Calculated properties

formula & theory & remark & result \\
\hline
amorphous gallium-germanium-tellurium-selenium (8 at.% Ga, 28 at.% Ge, 14 at.% Te and 50 at.% Se) & r²SCAN with HSE06's shift & a learned potential made the glass; this method failed a lab check: Tauc gap, between like materials & computed Tauc gap 1.07 eV \\
amorphous Zr65Y21La14 oxide & r²SCAN+rVV10 & a learned potential made the glass & mass density (ρ) 5.594 g cm⁻³; modulus of elasticity 131 GPa; average cation coordination number 6.53; bond length (mean) 2.219 Å; formation energy -3.73 eV/atom \\
amorphous Hf-Mg-O (cation ratio Hf:Mg = 57:43) & r²SCAN+rVV10 & a learned potential made the glass & mass density (ρ) 7.463 g cm⁻³; modulus of elasticity 147 GPa; average cation coordination number 5.75; bond length (mean) 2.075 Å; formation energy -3.45 eV/atom \\
amorphous Zn-Ga-Si-Sn-O (cation ratio Zn:Ga:Si:Sn = 52:23:13:12) & r²SCAN+rVV10 & a learned potential made the glass & mass density (ρ) 5.225 g cm⁻³; modulus of elasticity 101 GPa; average cation coordination number 4.53; bond length (mean) 1.943 Å; formation energy -1.92 eV/atom \\
amorphous cobalt-niobium-tungsten (68 at.% Co, 20 at.% Nb and 12 at.% W) & DFT (r2SCAN) & a learned potential made the glass & mass density (ρ) 10.48 g cm⁻³; ⟨CN⟩ 12.5; bond length (mean) 2.638 Å; formation energy 0.135 eV/atom \\
amorphous germanium-silicon-tellurium-selenium (29 at.% Ge, 24 at.% Si, 31 at.% Te and 16 at.% Se) & DFT (r2SCAN) & a learned potential made the glass & static dielectric constant ε_0 17.6 \\
amorphous Si-Mg-O (cation ratio Si:Mg = 53:47) & DFT (r2SCAN) & a learned potential made the glass & static dielectric constant ε_0 6.39 \\
amorphous Hf-Ba-Al-O (cation ratio Hf:Ba:Al = 72:18:10) & r²SCAN with HSE06's shift & a learned potential made the glass & computed Tauc gap 5.64 eV; index of refraction (n) for 633 nm light 1.974 \\
amorphous Y14.4Al13.7Si10.9O54.9N6.1 & r²SCAN+rVV10 & a learned potential made the glass & mass density (ρ) 3.800 g cm⁻³; modulus of elasticity 116 GPa; average cation coordination number 4.97; bond length (mean) 2.012 Å; formation energy -3.18 eV/atom \\
amorphous arsenic-antimony-selenium (14 at.% As, 26 at.% Sb and 60 at.% Se) & r²SCAN+rVV10 & a learned potential made the glass & mass density (ρ) 4.999 g cm⁻³; modulus of elasticity 17.8 GPa; ⟨CN⟩ 2.53; bond length (mean) 2.576 Å; formation energy -0.128 eV/atom \\
amorphous Hf22Zr7.2Si6.9O47.3N16.6 & r²SCAN+rVV10 & a learned potential made the glass & mass density (ρ) 7.673 g cm⁻³; modulus of elasticity 150 GPa; average cation coordination number 5.77; bond length (mean) 2.075 Å; formation energy -3.00 eV/atom \\
amorphous germanium-antimony-tellurium-selenium (15 at.% Ge, 23 at.% Sb, 22 at.% Te and 40 at.% Se) & r²SCAN with HSE06's shift & a learned potential made the glass; this method failed a lab check: Tauc gap, between like materials & computed Tauc gap 1.09 eV \\
amorphous Al-doped SiO2 (17 cation % Al) & DFT (r2SCAN) & a learned potential made the glass & formation energy -2.934 eV/atom \\
amorphous Si62Ca38 oxide & DFT (r2SCAN) & a learned potential made the glass & static dielectric constant ε_0 7.44 \\
amorphous In-Sn-Al-O (cation ratio In:Sn:Al = 57:28:15) & DFT (r2SCAN) & a learned potential made the glass & static dielectric constant ε_0 15.5 \\
amorphous Ta-Si-La-O (cation ratio Ta:Si:La = 68:24:8) & r²SCAN+rVV10 & a learned potential made the glass & mass density (ρ) 6.377 g cm⁻³; modulus of elasticity 83.9 GPa; average cation coordination number 5.40; bond length (mean) 1.958 Å; formation energy -3.07 eV/atom \\
amorphous Ge18Si11As6Te53.3Se11.7 & r²SCAN+D3 & a learned potential made the glass & computed E_g excluding tail states 1.12 eV \\
amorphous SbTe & r²SCAN+rVV10 & a learned potential made the glass & mass density (ρ) 5.914 g cm⁻³; modulus of elasticity 20.7 GPa; formation energy 0.0294 eV/atom \\
amorphous La70Ta30 oxide & r²SCAN with HSE06's shift & a learned potential made the glass & computed Tauc gap 5.09 eV; index of refraction (n) for 633 nm light 2.083 \\
amorphous Hf43Ti37Zr20 oxide & r²SCAN+rVV10 & a learned potential made the glass & mass density (ρ) 6.802 g cm⁻³; modulus of elasticity 150 GPa; average cation coordination number 6.30; bond length (mean) 2.062 Å; formation energy -3.56 eV/atom \\
amorphous titanium-zirconium-aluminum (59 at.% Ti, 22 at.% Zr and 19 at.% Al) & DFT (r2SCAN) & a learned potential made the glass & mass density (ρ) 4.837 g cm⁻³; ⟨CN⟩ 12.1; bond length (mean) 2.954 Å; formation energy -0.0513 eV/atom \\
amorphous Si-doped Nb2O5 (13 cation % Si) & r²SCAN with HSE06's shift & a learned potential made the glass & computed Tauc gap 4.19 eV \\
amorphous Si65C29N6 at 2.291 g/cm³ & r²SCAN+rVV10 & a learned potential made the glass & modulus of elasticity 136 GPa; bond length (mean) 2.069 Å; formation energy 0.212 eV/atom; p -6.9 GPa \\
amorphous germanium-tellurium-selenium (20 at.% Ge, 74 at.% Te and 6 at.% Se) & r²SCAN+rVV10 & a learned potential made the glass & mass density (ρ) 5.320 g cm⁻³; modulus of elasticity 17.9 GPa; ⟨CN⟩ 2.52; bond length (mean) 2.686 Å; formation energy 0.0562 eV/atom \\